{"compound": "SrAg2Ga", "space_group": "R-3m", "system": "+1.6% uniaxial strain along [1-100], other dimensions held", "method": "SevenNet-0 (machine-learned potential)", "lowest zone-center optical phonon frequency (negative if imaginary) [cm⁻¹]": 53.11}
{"compound": "ordered chalcopyrite ZnSnP2", "method": "CAM-B3LYP+SOC", "calculated energy gap [eV]": 4.1, "measured": "band gap = 1.45 eV (chalcopyrite, 300 K, direct, undoped)"}
{"compound": "Au2HgGeTe4", "space_group": "I-42m", "system": "+1% uniaxial deformation along [100]", "method": "DFT-HSE06", "volume [Å³ per atom]": 32}
{"compound": "GeF3", "space_group": "Fm-3m", "method": "DD-RSH-CAM", "calculated energy gap [eV]": 7.7}